Formula  Space group  System  Method  Remark  Energy of formation [eV per atom]
Fe6PtPd  Cm  -  MACE-MPA-0 (machine-learned potential)  -  0.00
Pt2MnTi  P4/mmm, No. 123  -  DFT (PBEsol)  -  -0.73
W2Ca3O7  I4/mmm, No. 139  -  r2SCAN meta-GGA  -  -2.58
Y2Pt4MgGa  P-3m1  -  HSE06 hybrid DFT  doubtful: it includes the strain energy of another functional's geometry  -1.21
Mo2TaSi2C5  P3m1, No. 156  -  RPA@r²SCAN  -  0.17
TiSnPtS6  R3  -  rev-vdW-DF2  -  -0.75
Al2Ca3S5Se  R3, No. 146  -  SevenNet-l3i5 (machine-learned potential)  -  -1.49
Cd2Ca3As4  C2/m, No. 12  -  HSE06 hybrid DFT  -  -0.89
Pb2Sn2HgS5  R3m  -  BEEF-vdW  doubtful: it includes the strain energy of another functional's geometry  -0.40
MnCo2InN  P4/mmm  -  MS-B86bl  doubtful: it includes the strain energy of another functional's geometry  0.00
AlCu2Sc2  Immm, No. 71  -  HSE06 hybrid DFT  -  -0.36
Rh7Au2  P-31m  -  r2SCAN meta-GGA  -  0.14
Ge2AlTaO6  R-3, No. 148  -  rev-vdW-DF2  -  -2.36
C12H8N2Te4  P-1, No. 2  -  mBEEF  doubtful: it includes the strain energy of another functional's geometry  0.23
PdPt2Se6  P-31m, No. 162  ordered P-31m structure with 33% unlike-atom pairs  DFT-LDA  doubtful: it includes the strain energy of another functional's geometry  -0.37
Pt3NiMgS5O3  Cm, No. 8  -  r²SCAN+rVV10  -  -0.66